Calculated properties

## a-SiO₂ with a surface OH coverage of 4.1 per nm², reaction O-[C5H10F3Si]* + MoO2Cl2 → O-MoOCl2(O[C5H10F3Si])* at a full inhibitor layer of (dimethylamino)dimethyl(3,3,3-trifluoropropyl)silane (bound by SiMe2(C2H4CF3)(NMe2) + H* → SiC5H10F3* + C2H7N; 2.1 per nm²), less one molecule per cell,, 1.45 nm² cell
r2SCAN+rVV10 results
remark: one patch of a glass that a learned potential made; the slab has a lower form
d_short(Si-O) of the reacting pairs at the TS: 1.88 Å
longer reacting Si-O distance at the transition state: 2.05 Å
r‡(Mo–O) for the reacting atoms: 2.38 Å